DFT results

Formula & Case & Method & Remark & Result \\
\hline
adsorbate-free Cu(111) surface & ordered monolayer of the phosphonic acid C10H6F17O3P (R-PO(OH)2 → RPO3H* + ½ H2, R = 1H,1H,2H,2H-perfluorodecyl), 1-molecule cell, 3.04 molecules/nm² & rev-vdW-DF2 & not checked against measurements & SAM formation energy per molecule vs the unfunctionalized surface and gas-phase precursor (negative if exothermic) -1.84 eV; monolayer formation energy per unit area from the uncoated surface and the gas (negative if favourable) -5.6 eV/nm²; work function Φ of the uncoated substrate 5.06 eV \\
bare Mo(110) & ordered monolayer of the carboxylic acid C19H38O2 (R-COOH → RCOO* + ½ H2, R = octadecyl), 4.77 molecules per nm², 1 per cell & r2SCAN+rVV10 on rev-vdW-DF2 geometries & not checked against measurements; a carboxylate has bent over, and binds through its carbon too & SAM formation energy per molecule vs the unfunctionalized surface and gas-phase precursor (negative if exothermic) -3.83 eV \\
bare m-HfO$_{2}$(001) surface & ordered monolayer of the sulfonic acid C4H10O3S (R-SO3H → RSO3* + H*, R = butyl, H* on a surface anion), 1-molecule cell, 3.79 molecules/nm² & optB88-vdW on rev-vdW-DF2 geometries & not checked against measurements & SAM formation energy per molecule vs the unfunctionalized surface and gas-phase precursor (negative if exothermic) -3.35 eV \\
adsorbate-free Ag(111) surface & ordered monolayer of the thiol C6H5F9S (R-SH → RS* + ½ H2, R = 1H,1H,2H,2H-perfluorohexyl), 1-molecule cell, 2.32 molecules/nm² & BEEF-vdW on rev-vdW-DF2 geometries & not checked against measurements; without the metal adatoms that real thiolates bind & SAM formation energy per molecule vs the unfunctionalized surface and gas-phase precursor (negative if exothermic) -0.80 eV \\
pristine (101) face of TiO$_{2}$ in the anatase structure & ordered monolayer of the phosphonic acid C10H6F17O3P (R-PO(OH)2 → RPO3H* + H*, R = 1H,1H,2H,2H-perfluorodecyl, H* on a surface anion), 1-molecule cell, 2.58 molecules/nm² & optB88-vdW on rev-vdW-DF2 geometries & not checked against measurements & SAM formation energy per molecule vs the unfunctionalized surface and gas-phase precursor (negative if exothermic) -3.42 eV \\
Ge(100)-(2×1):H with one H per dimer Ge & ordered monolayer of the alkene C13H26 (Ge-H* + R-CH=CH2 → Ge-CH2CH2R*, R = undecyl), 1-molecule cell, 3.13 molecules/nm² & r2SCAN+rVV10 on rev-vdW-DF2 geometries & not checked against measurements & SAM formation energy per molecule vs the unfunctionalized surface and gas-phase precursor (negative if exothermic) -2.35 eV \\
bare Ru(0001) & ordered monolayer of the alkyne C20H38 (R-C≡CH → RCC* + ½ H2, R = octadecyl), 3.97 molecules per nm², 1 per cell & BEEF-vdW on rev-vdW-DF2 geometries & not checked against measurements & SAM formation energy per molecule vs the unfunctionalized surface and gas-phase precursor (negative if exothermic) -3.22 eV; work function Φ of the uncoated substrate 5.23 eV \\
unmodified Cu$_{2}$O (111) surface & ordered monolayer of the phosphonic acid C11H23O3P (R-PO(OH)2 → RPO3H* + H*, R = undec-10-enyl, H* on a surface anion), 1-molecule cell, 3.23 molecules/nm² & r2SCAN+rVV10 on rev-vdW-DF2 geometries & not checked against measurements; a non-stoichiometric surface may be more stable; includes a rearrangement of the surface & SAM formation energy per molecule vs the unfunctionalized surface and gas-phase precursor (negative if exothermic) -3.10 eV \\
hydroxyl-terminated α-Al$_{2}$O$_{3}$(0001) (bridging OH, 15.3 nm⁻²) & ordered monolayer of the silanetriol C12H28O3Si (O-H* + R-Si(OH)3 → O-Si(OH)2R* + H2O, R = dodecyl), 2-molecule cell, 3.41 molecules/nm² & optB88-vdW on rev-vdW-DF2 geometries & not checked against measurements; the silanes aren't cross-linked & SAM formation energy per molecule vs the unfunctionalized surface and gas-phase precursor (negative if exothermic) -1.83 eV \\
adsorbate-free Au(111) surface & ordered monolayer of the phosphonic acid C4H11O3P (R-PO(OH)2 → RPO3H* + ½ H2, R = butyl), 1-molecule cell, 4.58 molecules/nm² & rev-vdW-DF2 & not checked against measurements; without the herringbone reconstruction & SAM formation energy per molecule vs the unfunctionalized surface and gas-phase precursor (negative if exothermic) -0.69 eV; monolayer formation energy per unit area from the uncoated surface and the gas (negative if favourable) -3.2 eV/nm²; work function Φ of the uncoated substrate 5.44 eV \\
unmodified TiN (100) surface & ordered monolayer of the phosphonic acid C12H27O3P (R-PO(OH)2 → RPO3* + H2, R = dodecyl), 1-molecule cell, 3.74 molecules/nm² & rev-vdW-DF2 & not checked against measurements & SAM formation energy per molecule vs the unfunctionalized surface and gas-phase precursor (negative if exothermic) -3.60 eV; monolayer formation energy per unit area from the uncoated surface and the gas (negative if favourable) -13.5 eV/nm²; work function Φ of the uncoated substrate 3.20 eV \\
H-passivated Si(111) surface with one H per top-layer Si & ordered monolayer of the alkyne C10H18 (Si-H* + R-C≡CH → Si-CH=CHR*, R = octyl), 2-molecule cell, 3.13 molecules/nm² & BEEF-vdW on rev-vdW-DF2 geometries & not checked against measurements & SAM formation energy per molecule vs the unfunctionalized surface and gas-phase precursor (negative if exothermic) -2.36 eV \\
bare m-WO$_{3}$(001) surface & ordered monolayer of the phosphonic acid C6H7O3P (R-PO(OH)2 → RPO3H* + H*, R = phenyl, H* on a surface anion), 1-molecule cell, 1.84 molecules/nm² & r2SCAN+rVV10 on rev-vdW-DF2 geometries & not checked against measurements; protons moved, so the layer isn't quite the equation's product & SAM formation energy per molecule vs the unfunctionalized surface and gas-phase precursor (negative if exothermic) -2.36 eV \\
bare wurtzite ZnO(10-10) & ordered monolayer of the phosphonic acid C12H27O3P (R-PO(OH)2 → RPO3H* + H*, R = dodecyl, H* on a surface anion), 2-molecule cell, 3.98 molecules/nm² & BEEF-vdW on rev-vdW-DF2 geometries & not checked against measurements; a proton has passed between the heads, so the equation gives their average form & SAM formation energy per molecule vs the unfunctionalized surface and gas-phase precursor (negative if exothermic) -3.27 eV \\
silanol-terminated alpha-quartz SiO$_{2}$(0001) (9.7 OH nm⁻², all geminal) & ordered monolayer of the silanetriol C12H25F3O3Si (O-H* + R-Si(OH)3 → O-Si(OH)2R* + H2O, R = 12,12,12-trifluorododecyl), 2-molecule cell, 3.25 molecules/nm² & r2SCAN+rVV10 on rev-vdW-DF2 geometries & not checked against measurements; the silanes aren't cross-linked & SAM formation energy per molecule vs the unfunctionalized surface and gas-phase precursor (negative if exothermic) -1.49 eV \\
adsorbate-free Ir(111) surface & ordered monolayer of the thiol C8H18S (R-SH → RS* + ½ H2, R = octyl), 1-molecule cell, 3.93 molecules/nm² & r2SCAN+rVV10 on rev-vdW-DF2 geometries & not checked against measurements; a thicker slab probably binds a little more strongly & SAM formation energy per molecule vs the unfunctionalized surface and gas-phase precursor (negative if exothermic) -2.55 eV \\
adsorbate-free W(110) surface & ordered monolayer of the phosphonic acid C11H25O4P (R-PO(OH)2 → RPO3H* + ½ H2, R = 11-hydroxyundecyl), 2-molecule cell, 4.04 molecules/nm² & r2SCAN+rVV10 on rev-vdW-DF2 geometries & not checked against measurements & SAM formation energy per molecule vs the unfunctionalized surface and gas-phase precursor (negative if exothermic) -3.84 eV; work function Φ of the uncoated substrate 5.02 eV \\
bare monoclinic ZrO2(-111) & ordered monolayer of the amine C18H39N (R-NH2 → RNH2*, R = octadecyl), 4.51 molecules per nm², 2 per cell & r2SCAN+rVV10 on rev-vdW-DF2 geometries & not checked against measurements & SAM formation energy per molecule vs the unfunctionalized surface and gas-phase precursor (negative if exothermic) -2.54 eV \\
bare Co(0001) & ordered monolayer of the phosphonic acid C11H25O4P (R-PO(OH)2 → RPO3H* + ½ H2, R = 11-hydroxyundecyl), 4.76 molecules per nm², 1 per cell & r2SCAN+rVV10 on rev-vdW-DF2 geometries & not checked against measurements & SAM formation energy per molecule vs the unfunctionalized surface and gas-phase precursor (negative if exothermic) -2.79 eV; work function Φ of the uncoated substrate 5.12 eV \\